Compound	Case	Functional	Remark	ΔE_B(O 1s, initial state) with respect to the pristine-film O average [eV]	Initial-state contribution to the O 1s binding energy shift, referenced to the same atom with no defect present [eV]
a-InGaZnO (In:Ga:Zn = 1:2:1)	O atom (bonded to 2 Ga and 1 Zn; 3.91 Å from the defect) at an O vacancy (charge +2; the missing O was bonded to 2 In, 1 Ga and 1 Zn; nearest metals In at 2.3 Å, In at 2.5 Å, Ga at 2.5 Å, Zn at 2.5 Å and In at 3.3 Å)	DFT-r2SCAN	not checked against measurements; a learned potential made the glass; without the cell's charged background, about 0.2 eV higher per unit of positive charge; with the core hole its sign may differ	-0.23	-0.07